DFT results

amorphous Al2O3 film on amorphous InGa3Zn2O8, Ga atom (bonded to 4 O at 1.86 to 1.93 Å; 2.0 Å from the defect's centre; 0.9 Å into the amorphous Al2O3 from the interface) at an O vacancy with added 2 H (charge +2; 0.9 Å into the amorphous InGa3Zn2O8 from the interface) in a stack; hybrid DFT (HSE06) (remark: one small model of the interface; includes a wider rearrangement of the stack); q_Ga (IAO, ground state) 1.15 e
amorphous HfO2 film on amorphous InGa3Zn2O8, Ga atom (bonded to 3 O at 1.82 to 1.87 Å and 1 N at 1.97 Å; bonded to the added N; 6.7 Å into the amorphous InGa3Zn2O8 from the interface) at an O vacancy with added N (charge +1; 6.7 Å into the amorphous InGa3Zn2O8 from the interface) in a stack; hybrid DFT (HSE06) (remark: one small model of the interface; includes a wider rearrangement of the stack); q_Ga (IAO, ground state) 1.03 e
amorphous HfO2 film on amorphous InGaZn4O7, Ga atom (bonded to 4 O at 1.79 to 1.94 Å; 5.2 Å into the amorphous InGaZn4O7 from the interface) in a stack; hybrid DFT (HSE06) (remark: one small model of the interface); q_Ga (IAO, ground state) 1.02 e
Al2O3 on Ga-terminated GaAs(001), Ga atom (bonded to 4 As at 2.45 to 2.47 Å; 9.0 Å into the GaAs from the interface) in a stack; hybrid DFT (HSE06) (remark: one small model of the interface); q_Ga (IAO, ground state) 0.08 e
Si3N4 on the polar faces of GaN, Ga atom (bonded to 3 N at 1.92 to 1.98 Å; 1.8 Å from the defect's centre; 0.8 Å into the GaN from the interface at the Ga face (0001) of GaN) at an N vacancy (charge 0; spin moment 1 μB; 1.4 Å into the GaN from the interface at the Ga face (0001) of GaN) in a stack; hybrid DFT (HSE06) (remark: one small model of the interface); q_Ga (IAO, ground state) 0.62 e
amorphous HfO2 on amorphous In3GaZn2O8, Ga atom (bonded to 4 O at 1.81 to 1.87 Å; 1.0 Å into the amorphous In3GaZn2O8 from the interface) in a stack; hybrid DFT (HSE06) (remark: one small model of the interface); q_Ga (IAO, ground state) 1.03 e
amorphous Al2O3 on amorphous InGaZn4O7, Ga atom (bonded to 5 O at 1.84 to 2.01 Å; 4.6 Å into the amorphous InGaZn4O7 from the interface) in a stack; hybrid DFT (HSE06) (remark: one small model of the interface); q_Ga (IAO, ground state) 0.96 e
amorphous SiO2 on β-Ga2O3(-201), Ga atom (bonded to 4 O at 1.81 to 1.94 Å; 0.6 Å into the β-Ga2O3 from the interface) in a stack; hybrid DFT (HSE06) (remark: one small model of the interface); q_Ga (IAO, ground state) 1.19 e
fully strained Al0.25Ga0.75As epilayer on GaAs(001), Ga atom (bonded to 4 As at 2.46 Å; 0.7 Å into the Al0.25Ga0.75As from the interface) in a stack; hybrid DFT (HSE06) (remark: one small model of the interface; the alloy is an ordered stand-in); q_Ga (IAO, ground state) 0.09 e
pseudomorphic In0.5Ga0.5P on GaAs(001), Ga atom (bonded to 4 P at 2.38 to 2.39 Å; 2.1 Å into the In0.5Ga0.5P from the interface) in a stack; hybrid DFT (HSE06) (remark: one small model of the interface; the alloy is an ordered stand-in); q_Ga (IAO, ground state) 0.15 e
pseudomorphic In0.5Al0.5As on In0.5Ga0.5As(001), Ga atom (bonded to 4 As at 2.49 Å; 2.2 Å into the In0.5Ga0.5As from the interface) in a stack; hybrid DFT (HSE06) (remark: one small model of the interface; the alloy is an ordered stand-in); q_Ga (IAO, ground state) 0.11 e
pseudomorphic Al0.25Ga0.75N on GaN(0001), Ga atom (bonded to 3 N at 1.86 to 1.87 Å; 2.4 Å from the defect's centre; 1.7 Å into the GaN from the interface at the N face (000-1) of GaN) at an N vacancy (charge +3; 0.9 Å into the GaN from the interface at the N face (000-1) of GaN) in a stack; hybrid DFT (HSE06) (remark: one small model of the interface; the alloy is an ordered stand-in); q_Ga (IAO, ground state) 0.89 e